PdAg4Au2 [Cmmm]; DFT-r2SCAN; average imaginary part of the interband relative permittivity (800–2500 nm): 24
HfRh3H [Pm-3m]; DFT-HSE06; computed band gap: 0.00 eV
FeNbO4 [C2/m]; r2SCAN+U; energy above the hull (EAH): 0.0 meV atom⁻¹; density: 4.60 g/cm^3
Ra3Gd2MoO9 [P-3m1]; DFT-r2SCAN; minimum molybdenum–oxygen bond distance d_min: 1.93 Å; minimum gadolinium–oxygen bond distance d_min: 2.19 Å; minimum radium–oxygen bond distance d_min: 3.00 Å